Calculated properties

| formula | case | functional | remark | long-range migration barrier from the lowest-energy site, charge state +2 [eV] |
|---|---|---|---|---|
| vacant O site in amorphous Ga–Zn oxide (Ga:Zn = 1:1) | realization no. 8 of the 162-atom cell | HSE06 hybrid DFT | a learned potential made the glass; not checked against measurements | 2.32 |